isolated system of one neutral lanthanum atom and one neutral lutetium atom, most stable electronic state found, E = 0 for the dissociated atoms by scalar-relativistic ωB97M-V (remark: not checked against measurements) => interaction energy (0.9 Å apart) 464.1 eV, interaction energy (1 Å apart) 294.2 eV, interaction energy (1.1 Å apart) 189.3 eV, interaction energy (1.2 Å apart) 124.1 eV, interaction energy (1.3 Å apart) 82.25 eV, interaction energy (1.4 Å apart) 54.32 eV
SiO2 on Si(001), Si atom (bonded to 1 S at 2.12 Å and 3 Si at 2.33 to 2.40 Å; bonded to the added S; 0.8 Å into the Si from the interface) at a Si dangling bond (backed by three Si, a model of the Pb1 centre) with added SH (charge 0; 0.4 Å into the amorphous SiO2 from the interface) in a stack by HSE06 hybrid DFT (remark: one small model of the interface) => intrinsic-atomic-orbital (IAO) charge of Si (ground state) 0.10 e
Be-doped zincblende AlN (6.25% cation substitution) with charge-compensating vacancies on 2.08% of the N sites, no applied stress, one SQS realization with cell contents Al45Be3N47 by r2SCAN+rVV10 => effective coordination number of Al 3.9, mean bond length of Al 1.885 Å, effective coordination number of Be 3.3, mean bond length of Be 1.740 Å, effective coordination number of N 3.9, mean bond length of N 1.875 Å
gaseous Rh(CO)(PMe3), name: carbonyl(trimethylphosphine)rhodium by binary-encounter-Bethe (BEB) theory on Hartree-Fock orbitals with an ωB97M-V threshold (remark: not checked against measurements; Hartree-Fock's electronic state may differ from DFT's) => electron-impact ionization rate coefficient (Maxwellian electrons, kT = 2 eV) 1.1e-15 m³/s, electron-impact ionization rate coefficient (Maxwellian electrons, kT = 3 eV) 6e-15 m³/s, electron-impact ionization rate coefficient (Maxwellian electrons, kT = 5 eV) 3.2e-14 m³/s, electron-impact ionization rate coefficient (Maxwellian electrons, kT = 10 eV) 1.5e-13 m³/s
amorphous In-Zn-O with In:Zn = 5:1, O atom (bonded to 3 In and 1 Zn; 2.81 Å from the defect) (the lower in coupling of 2 such) at an O vacancy holding one H (charge +1; as H on metal; the missing O was bonded to 4 In; nearest metals In at 2.2 Å, In at 2.3 Å, In at 2.5 Å, In at 2.7 Å and Zn at 2.9 Å) by HSE06 on r2SCAN geometries (remark: such values missed their lab check; a learned potential made the glass; the sign means little, as η is near 1) => quadrupole coupling C_Q of ¹⁷O 2.53 MHz
gas-phase ion-pair formation e⁻ + GeMe2Br → GeMeBr⁺ + CH3⁻ + e⁻ by B2GP-PLYP-D3(BJ)//ωB97X-D3(BJ) (remark: not checked against measurements) => thermochemical threshold energy at 0 K 10.35 eV
pristine Cu(111), reaction C4H10N* + H2O → BuNH2 + OH* at a full inhibitor layer of butylamine (bound by BuNH2 → C4H10N* + ½ H2; 6.1 per nm²), lateral cell area: 1.48 nm² by r2SCAN+rVV10 (remark: an unconfirmed saddle) => H-N distance at the transition state (a bond that the reaction forms) 1.69 Å, O-H distance at the transition state (a bond that the reaction breaks) 1.00 Å, N-Cu distance at the transition state (a bond that the reaction breaks, shorter of two) 1.95 Å, N-Cu distance at the transition state (a bond that the reaction breaks, longer of two) 2.42 Å, lower bound on the transition state's imaginary frequency 53 cm-1
exchange reaction PtCl2(CO)2(g) + Zn(C2H5)2(g) → Pt(C2H5)Cl(CO)2(g) + Zn(C2H5)Cl(g) by ωB97X-D3(BJ) => Pt-Cl distance (reacting bond in the first reactant) 2.28 Å, Pt-Cl Mayer bond order (reacting bond in the first reactant) 0.81, Hirshfeld charge on the Pt in the first reactant 0.33 e, Zn-C distance (reacting bond in the second reactant) 1.96 Å, Zn-C Mayer bond order (reacting bond in the second reactant) 0.97, Hirshfeld charge on the Zn in the second reactant 0.48 e
monoclinic HfO2 (P21/c), Se on O's site, on the O site with 3 Hf neighbours at a mean 2.08 Å, net spin 0 μB at charge +6 and 1 μB at charge +5, in a metastable form at charge +5 by HSE06 hybrid DFT (remark: it has rearranged away from the named sites; one charge is never the lowest (negative U); an unsure charge correction; such barriers missed their lab check, and real ones can be far lower) => Marcus capture barrier (electron capture at charge +6) 0.60 eV
SiIN(CH3)2 adspecies on the Si termination of Mo3Si(110) by RPBE//rev-vdW-DF2 (remark: the same calculation in rev-vdW-DF2 missed its lab check) => formation energy (against CH4(g), NH3(g), SiH4(g), HI(g) and H2(g)) 0.81 eV
4H-carborundum, complex of As substituting for Si and N substituting for C, 4H polytype, charge +1, spin 1/2, on the hexagonal site of C and the quasi-cubic site of Si, about Cs symmetry, nucleus: C with 3 Si at 1.88 to 1.91 Å and 1 As at 1.92 Å, 1.92 Å from the atom with the most spin, mean of 2 alike by r2SCAN on HSE06 geometries (remark: in a test radical the isotropic part was over 25% off the all-electron value) => isotropic ¹³C hyperfine coupling a 17.2 MHz, axial ¹³C hyperfine coupling b (A∥ = a + 2b) 5.11 MHz
wurtzite-structure Ga0.75Sc0.25N with 16.7% of its cation sites occupied by Gd, no applied stress, one SQS realization with cell contents Ga28Sc12Gd8N48 by DFT (PBEsol) (remark: not checked against measurements) => longitudinal sound speed along c at open circuit 6.05 km/s